Simulation summary

Within r2SCAN with half a core hole, the O atom (of those within 4 Å) whose 1s level changes most at an O vacancy (charge 0) in InGaZnO₄ (amorphous, quench rate = 270 K/ps) (remark: such values missed their lab check; a learned potential made the glass; some sites may ionize in a larger cell; some sites aren't minima in HSE06; some sites include a lasting rearrangement of the glass) is found to have a shift of the onset of the O K-edge absorption (relative to the same atom without the defect, mean over the 3 sites where it's bonded to 2 In and 2 Zn) of -0.42 eV, a shift of the onset of the O K-edge absorption (relative to the same atom without the defect, mean over the 4 sites where it's bonded to 3 In) of -0.40 eV, a shift of the onset of the O K-edge absorption (relative to the same atom without the defect, mean over the 3 sites where it's bonded to 1 In, 1 Ga and 1 Zn) of -0.49 eV, a shift of the centroid of the O K-edge absorption (relative to the same atom without the defect, mean over 32 sites) of -0.13 eV, a shift of the centroid of the O K-edge absorption (relative to the same atom without the defect, lowest of 32 sites) of -0.58 eV and a shift of the centroid of the O K-edge absorption (relative to the same atom without the defect, highest of 32 sites) of 0.32 eV.